{"formula": "bare W(110)", "case": "tris(dimethylamino)silane adsorbed on a full inhibitor layer of butanethiol (bound by BuSH → C4H9* + S* + ½ H2; 2.7 per nm²), 1.48 nm² cell", "xc": "optB88-vdW//r2SCAN+rVV10", "remark": "not checked against measurements", "adsorption energy for molecular (undissociated) adsorption, negative if favourable [eV]": -1.09}